Calculated properties

formula	space group	system	method	result
Bi1 La1 O3	R3c, #161	S interstitial defect	the study of a defect (r²SCAN, against HSE06's band edges)	E_f(defect) at E_F = (E_V + E_C)/2 for the most favorable chemical potentials 2.41 eV; interstitial formation energy at mid-gap (elemental reference) 1.15 eV
chalcopyrite BeGeAs₂	-	(1 1 0) facet, atoms: as cut	band alignment in G0W0 (on r²SCAN's bands)	G₀W₀ ionisation potential (IP) 5.83 eV; E_vac − E_CBM (G_0W_0) 4.31 eV
N3 Y4	C2/m, #12	(3 1 1̄) facet	r2SCAN meta-GGA	surface energy σ 1.07 J/m^2
KSi2P3	C2/c	In on Si's site	the study of a defect (r²SCAN, against HSE06's band edges, with one trapped carrier's self-interaction removed)	E_f(defect) at E_F = (E_V + E_C)/2 for the most favorable chemical potentials 0.73 eV